r2SCAN meta-GGA predicts that HgBeSe2 (I-42d) has an E_f of -0.57 eV/atom.
r2SCAN meta-GGA gives La2Pd6B (R-3m) an E_f of -0.76 eV/atom.
HSE06 hybrid DFT predicts that Mo2CaO7 (P21, No. 4) has an E_f of -2.23 eV/atom.
r2SCAN meta-GGA gives ZrZnAl6 (P4/mmm) an E_f of -0.18 eV/atom.
r2SCAN meta-GGA predicts that Al4Co9Fe3 (Pm-3m, No. 221) has an E_f of -0.36 eV/atom.
r2SCAN+D4 gives GaGeTe (P63mc) an E_f of -0.28 eV/atom.
r2SCAN meta-GGA predicts that CrIn28Mg3N32 (P3m1, No. 156) has an E_f of -0.17 eV/atom.
r2SCAN meta-GGA predicts that Sc4As3Se (I4/mmm, No. 139) has an E_f of -1.70 eV/atom.
r2SCAN+rVV10 gives SrB2O4 (strontium metaborate) (Pbcn, No. 60) an E_f of -2.95 eV/atom.
DFT (PBEsol) predicts that NiAc4BaS4 (Cmcm, No. 63) has an E_f of -1.70 eV/atom.
r2SCAN+rVV10 predicts that TiThYKO6 (P4/nmm, No. 129) has an E_f of -3.60 eV/atom.
r2SCAN meta-GGA predicts that GdOHSe (P21/m, No. 11) has an E_f of -2.14 eV/atom.